First-principles data

We ran GGA-PBE on an ordered Sc₀.₈In₀.₂N(100) slab in I4/m (slab thickness = 14.4 Å) and found that its mean distance to the nearest neighbour is 2.169 Å, its distance between the film's outermost nuclei is 13.56 Å and its shortest distance between two atoms is 2.014 Å. We ran GGA-PBE on a (10-10) film of LiAg (about 8 Å thick, with Cd for the outermost Li) and found that its mean distance to the nearest neighbour is 2.773 Å, its height between the outermost atoms is 7.621 Å and its distance from a replaced site to the nearest atom of the rest of the film is 2.935 Å.